At the ωB97X-D3(BJ) level, gas-phase protolytic ligand exchange between TiBr4 and HN(CH3)2 forming Ti(N(CH3)2)Br3 and HBr shows a Ti-N distance (new bond in the first product) of 1.81 Å, a Ti-N Mayer bond order (new bond in the first product) of 1.26, a Hirshfeld charge on the Ti in the first product of 0.36 e, a H-Br distance (new bond in the second product) of 1.42 Å and a H-Br Mayer bond order (new bond in the second product) of 0.99.